* silicon carbodiimide nitride (Si2CN4) (Aea2), beryllium-for-silicon substitution (Be_Si): DD-RSH-CAM (remark: a charge may not be stable) transition level above valence band (+3/+2) 0.02 eV, transition level below conduction band (+3/+2) 7.44 eV, transition level above valence band (+2/+1) 0.27 eV, transition level below conduction band (+2/+1) 7.19 eV
* baddeleyite-type hafnium(IV) oxide, fluorine-indium pair (F_O–In_Hf), in its lowest form at each charge: r²SCAN (remark: its two charges lie on unlike sites or axes; not checked against measurements) transition level above valence band (0/-2) 4.47 eV, pressure coefficient of the transition level's height above the valence band (0/-2) 20 meV/GPa, pressure coefficient of the transition level's depth below the conduction band (0/-2) -14 meV/GPa
* alpha-aluminum(III) oxide (R-3c), molybdenum in an interstitial position (Mo_i), net spin 2 μB at charge +2 and 1 μB at charge +1: HSE06 transition level above valence band (+2/+1) 5.09 eV, transition level below conduction band (+2/+1) 3.02 eV
* α-dibismuth triselenide, carbon in an interstitial position (C_i): HSE06 (remark: a lower state may be missing; spin-orbit coupling matters here, and is left out; this method missed its lab check) transition level above valence band (+4/+3) 0.55 eV, transition level below conduction band (+4/+3) 0.29 eV
* antimonselite (diantimony triselenide), arsenic-for-selenium substitution (As_Se), on the 4c site with 5 Sb neighbours at a mean 3.00 Å: DD-RSH-CAM (remark: an unsure finite-size correction; this method missed its lab check) transition level above valence band (+5/-1) 0.44 eV, transition level below conduction band (+5/-1) 0.94 eV
* beta-Ga2O3 (C2/m), Ti on Ga's site next to a vacancy of O, on the Ga site with 6 O neighbours at a mean 2.00 Å and the O site with 4 Ga neighbours at a mean 2.01 Å, net spin 0 μB at charge +3 and 1 μB at charge +2: HSE06 (remark: one charge is never the lowest (negative U); the pair isn't bound at some charges) transition level above valence band (+3/+2) 2.86 eV, transition level below conduction band (+3/+2) 1.35 eV
* zinc-blende cadmium(II) telluride (F-43m), titanium-for-cadmium substitution (Ti_Cd): HSE06 (remark: spin-orbit coupling matters here, and is left out; less sure for a partly filled d or f shell; this method missed its lab check) transition level above valence band (+1/0) 0.71 eV, transition level below conduction band (+1/0) 0.87 eV
* diamond cubic elemental silicon (Fd-3m), arsenic-nickel pair (As_Si–Ni_i), net spin 0 μB at charge +1 and 1 μB at charge 0: HISS (remark: the pair isn't bound at some charges; depends on the cell's size; this method missed its lab check) transition level above valence band (+1/0) 1.40 eV, transition level below conduction band (+1/0) 0.02 eV
* wurtzite AlN (P63mc), Ta on Al's site, net spin 2 μB at charge 0 and 3 μB at charge -1: r²SCAN (remark: this method missed its lab check) transition level above valence band (0/-1) 4.61 eV, transition level below conduction band (0/-1) 0.29 eV
* HfSiO4 (I41/amd), Be on Hf's site: HSE06 (remark: the host's gap may be too narrow) transition level above valence band (+2/0) 1.12 eV, transition level below conduction band (+2/0) 6.13 eV, transition level above valence band (0/-2) 1.56 eV, transition level below conduction band (0/-2) 5.68 eV
* single interstitial Ag atom in a-Al3O3N, mean over cells' lowest sites: DD-PBE0 on r2SCAN geometries (remark: not checked against measurements; a learned potential made the glass) transition level above valence band (+1/-1) 4.34 eV
* hafnium zirconate (HfZrO4) (Cmmm), copper-for-hafnium substitution (Cu_Hf): G0W0@r2SCAN + r2SCAN relaxation energies (remark: less sure for a partly filled d or f shell; the host's gap may be too narrow; a doubtful quasiparticle; not converged with the cell's size; not checked against measurements) transition level above valence band (-2/-3) 4.68 eV
* cubic boron monoarsenide (F-43m), titanium-for-boron substitution (Ti_B), net spin 0 μB at charge +1 and 1 μB at charge 0, in a metastable form at charge 0: DD-r2SCAN (remark: it has rearranged away from the named sites) transition level above valence band (+1/0) 0.80 eV, transition level below conduction band (+1/0) 1.08 eV
* A-type lanthanum sesquioxide, carbon-for-lanthanum substitution (C_La), net spin 0 μB at charge -1 and 1 μB at charge -2, in a metastable form at charge -1: r²SCAN (remark: it has rearranged away from the named sites; one charge is never the lowest (negative U); the same atoms are lower as another defect; this method missed its lab check) transition level above valence band (-1/-2) 3.55 eV, transition level below conduction band (-1/-2) 0.68 eV
* quartz (silicon(IV) oxide) (P3221), carbon-vacancy pair (C_O–V_O), net spin 1 μB at charge +3 and 0 μB at charge +2, in a metastable form at charge +2: r²SCAN (remark: one charge is never the lowest (negative U); a lower electronic state was found; the pair isn't bound at some charges; an unsure charge correction; this method missed its lab check) transition level above valence band (+3/+2) 1.43 eV, transition level below conduction band (+3/+2) 5.18 eV
* CuAu-I ordered GaInAs2 (P-4m2), iron-for-gallium substitution (Fe_Ga), an ordered alloy, in its lowest form at each charge: HSE06 (remark: not checked against measurements) transition level above valence band (0/-1) 0.21 eV, pressure coefficient of the transition level's height above the valence band (0/-1) 9 meV/GPa, pressure coefficient of the transition level's depth below the conduction band (0/-1) 95 meV/GPa